DFT results

Formula	Space group	System	Functional	Remark	Result
cubic ScAl	Pm3̄m	Ag in solid solution, rich limits set by the pure elements or spontaneous vacancies, ignoring other compounds	optB86b-vdW on r2SCAN geometries	the same calculation in r2SCAN missed its lab check; this route is in doubt	activation energy for Sc-vacancy-mediated diffusion at equilibrium under Sc-rich conditions, referenced to the most stable site 4.03 eV; activation energy for Al-vacancy-mediated diffusion at equilibrium under Sc-rich conditions, referenced to the most stable site 2.96 eV; activation energy for Sc-vacancy-mediated diffusion at equilibrium under Al-rich conditions, referenced to the most stable site 1.64 eV; activation energy for Al-vacancy-mediated diffusion at equilibrium under Al-rich conditions, referenced to the most stable site 4.37 eV
orthorhombic titanium monosilicide (TiSi)	Pnma	freestanding (010) thin film (t = 1.45 nm), 8 atomic layers, 300 K, current along [001], by projection on atomic spheres	r²SCAN	-	relative contribution of atomic layer 1 from the top (titanium and silicon) to the ballistic conductance 21.7 %; relative contribution of atomic layer 2 from the top (titanium and silicon) to the ballistic conductance 9.6 %; relative contribution of atomic layer 3 from the top (titanium and silicon) to the ballistic conductance 10.0 %; relative contribution of atomic layer 4 from the top (titanium and silicon) to the ballistic conductance 8.7 %
β-gallium oxide	C2/m	Pb replacing Ga, on the Ga site with 6 O neighbours at a mean 2.00 Å, net spin 0 μB at charge +1 and 1 μB at charge 0	HISS + one-dimensional multiphonon theory with HSE06 coupling	one charge is never the lowest (negative U); from an extrapolated curve; near or past the s-wave limit, so it only shows fast capture; such values missed their lab check badly, and real capture can be far faster	electron capture cross-section σ_n at 300 K via direct multiphonon emission, defect charge q = +1 before capture 2.4e-12 cm²
Ge (Fd-3m) with Zn on 0.781% of the Ge sites (3.4×10²⁰ cm⁻³)	-	periodic array of neutral dopants, at the undoped r2SCAN lattice, no spin-orbit coupling, conduction band edge taken at L	r²SCAN	not checked against measurements	energy of the lowest VBM-derived level in the doped crystal relative to the undoped VBM -0.495 eV; spectral weight of the lowest VBM-derived level 10 %; valence band edge shift due to doping (second split component from the bottom) 0.127 eV; VBM spectral weight (second split component from the bottom) 89 %
alpha-alumina	R3̄c	Rh replacing Al, charge +1, spin 1/2, about C1 symmetry, nucleus: Rh with 6 O at 1.94 to 1.98 Å, part of the defect and with the most spin	HSE	transition-metal guests' couplings missed their lab check; the orbital term is left out, and may be large	principal component of the ¹⁰³Rh A tensor smallest in absolute value -5.57 MHz; ¹⁰³Rh principal hyperfine coupling of intermediate magnitude 60.1 MHz; largest-magnitude principal value of the ¹⁰³Rh hyperfine tensor 70.9 MHz; A_iso core-polarization term for ¹⁰³Rh 14.8 MHz
SiHCl₃* → SiCl₃* + H* step on Ni-terminated δ-Ni₂Si (100) (indexed with b < a < c) bearing a precoverage of 22.9 Ni per square nanometre	-	1.05 nm² cell	harmonic transition-state theory on optB88-vdW//rev-vdW-DF2	the same calculation in rev-vdW-DF2 missed its lab check on clean surfaces' barriers; the saddle is mainly another motion than the bond's breaking; may be too fast, as any rise to the separated fragments isn't counted	base-10 logarithm of the reactive sticking coefficient at 300 °C 0.0
cleavage of the Ge-H bond of GeH(SiH₃)₂-H (a cluster model of SiGe) by HF₂⁻ with NH₄⁺ in aqueous solution	-	3 further explicit waters, etchant at 1 mol/L, its parts already together, direct path with no adduct	LC-ωPBE-D3(BJ)/SMD//B3LYP-D4	this method missed its lab check; the change with temperature is unreliable; ωB97M-V's barriers for Ge and SiGe are far above those from measured etch rates	common logarithm of the transition-state theory (TST) rate per bond per second with 1 molar pre-associated etchant at 80 °C -9.0
zinc-blende AlAs	F-43m	O on As's site, net spin 0 μB at charge +1 and 1 μB at charge 0	r²SCAN	such values missed their lab check	emission linewidth at 0 K for electron capture by the +1 charge state 0.14 eV; spectral width of the emission at T = 0 K (h⁺ capture, initial q = 0) 0.26 eV
non-crystalline In–Ga–Zn oxide with [In]:[Ga]:[Zn] = 2:1:2	-	In atom (bonded to 5 O at 2.05 to 2.39 Å), defect-free, quenched sample 6	r²SCAN	such values missed their lab check, which had only other elements; a learned potential made the glass	C_Q(¹¹⁵In) 255 MHz; η_Q 0.76
vacuum-separated ZrO₂ (001) slab containing 6 cation planes and constructed from the non-centrosymmetric orthorhombic structure (space group Pca2_1)	-	polar axis c, 1×2 cell, with 2 × (OH⁻ added on the positive face and H⁺ added on the negative face), doped with 2 Ga for Zr and 1 O vacancy per 53 Å² cell, dopants in the middle layers	LDA on r2SCAN+rVV10 geometries	not checked against measurements; the doped film is only metastable; includes a rearrangement of a face; sensitive to the arrangement of H; its sign can depend on which middle layer the dopants took	Δ[E_vac(+P face) − E_vac(−P face)] on doping -0.80 eV
cubic yttrium oxide	Ia3̄	pair made of the O self-interstitial and Zr replacing Y, charge -1, C1 symmetry, atom: the defect's O, with 1 Zr, 3 Y and 6 O as neighbours	r²SCAN	-	Einstein wavenumber ν̃_E in the stiffest direction with the remaining atoms held fixed 552 cm-1; ν̃_E (intermediate-stiffness axis, all other atoms fixed) 498 cm-1; ν̃_E (softest axis, all other atoms fixed) 419 cm-1
rutile titanium dioxide	P4₂/mnm	Tc replacing Ti, charge +2, spin 1/2, about C2 symmetry, nucleus: Tc with 6 O at 1.74 to 2.12 Å, part of the defect and with the most spin	r2SCAN on HSE06 geometries	-	net unpaired spin inside the atomic Voronoi polyhedron 0.774 electrons
amorphous In-Ga oxide (In:Ga = 1:5)	-	O atom (bonded to 3 Ga; 3.52 Å from the defect) at an O vacancy (charge 0; the missing O was bonded to 1 In and 2 Ga; nearest metals In at 1.8 Å, Ga at 1.8 Å, Ga at 3.0 Å, Ga at 3.1 Å and Ga at 3.5 Å)	HSE06 on r2SCAN geometries	such values missed their lab check; a learned potential made the glass	¹⁷O quadrupole coupling C_Q (eQV_zz/h) 6.00 MHz
gas-phase ion-pair formation e⁻ + AlCl2(SMe) → AlCl2⁻ + SMe⁺ (rearranged) + e⁻	-	-	ωB97M-V//ωB97X-D3(BJ)	not checked against measurements	thermochemical reaction threshold ΔE(0 K) 9.26 eV
Ruddlesden-Popper Sr4Ti3O10 with 2 Ca for Sr in 2 formula units	-	lowest arrangement found, stress-free, space group Pc, the ideal Ruddlesden-Popper cell's axes a ≤ b	GGA-PBEsol	not checked against measurements; the Ruddlesden-Popper cell can't hold tilts that may lower it; the cell is polar, so this may be a frozen ferroelectric's response; includes local shifts around the defects	polarization P from ionic displacements and formal charges 8.4 μC cm⁻²
low-density a-InGaZnO₄ model with ρ = 5.53 g·cm⁻³	-	H on metal at interstitial H (charge -1)	r²SCAN	such values missed their lab check, which had only other elements; a learned potential made the glass; some sites include a lasting rearrangement of the glass; most sites probably have a lower form	²H C_Q magnitude (mean of 32 sites) 0.058 MHz; unsigned quadrupolar coupling C_Q of the ²H nucleus, lowest value among 32 sites 0.028 MHz; largest absolute ²H quadrupole coupling constant C_Q among 32 sites 0.086 MHz; SD (1σ) of abs(C_Q) for ²H over 32 sites 0.017 MHz; site-averaged ²H quadrupolar coupling magnitude abs(C_Q) over 4 sites bonded to 1 Ga 0.082 MHz